formula, system, theory, remark, most stable defect charge state with the Fermi energy at the amorphous In₃GaZn₂O₈ valence-band edge [e], charge state of lowest formation energy at the conduction band minimum of amorphous In₃GaZn₂O₈ [e]
Ag_i near the a-HfO₂/a-In₃GaZn₂O₈ interface, "0.5 Å into the amorphous In3GaZn2O8 from interface 2, bonded to 4 O at charge +3, bonded to 3 O + 1 Zn at charge +1", TASK, one site in one model; shallow levels aren't counted; includes a wider rearrangement of the stack, 2, 1